| formula | space group | theory | result |
|---|---|---|---|
| CuMnS2 | I-42d | r²SCAN | unscreened Drude plasma energy 3.60 eV; minimum unscreened ħω_p over polarizations 3.50 eV; first (lowest) plasmon energy 1.63 eV; extent of the optically clear region above the plasmon energy 0.67 eV; solar absorptance α_s (opaque) 57 %; visible light transmittance of a 10 nm film 84 % |
| PdPt14Sb | Cmmm | r²SCAN | unscreened Drude plasma energy 6.61 eV; minimum unscreened ħω_p over polarizations 5.85 eV; first (lowest) plasmon energy 22.33 eV; quasi-static Q_LSPR (−ε_1/ε_2) at 633 nm 1.0; solar absorptance α_s (opaque) 22 %; visible light transmittance of a 10 nm film 22 % |
| BaPrMn2O5 | P4/mmm | r²SCAN+U | unscreened Drude plasma energy 2.64 eV; minimum unscreened ħω_p over polarizations 0.03 eV; first (lowest) plasmon energy 1.49 eV; onset of interband transitions 2.94 eV; extent of the optically clear region above the plasmon energy 1.45 eV; solar absorptance α_s (opaque) 73 % |
| Sr2RhAgN | P4/mmm | r²SCAN | unscreened Drude plasma energy 4.50 eV; minimum unscreened ħω_p over polarizations 2.84 eV; first (lowest) plasmon energy 9.78 eV; quasi-static Q_LSPR (−ε_1/ε_2) at 633 nm 0.18; solar absorptance α_s (opaque) 47 %; visible light transmittance of a 10 nm film 38 % |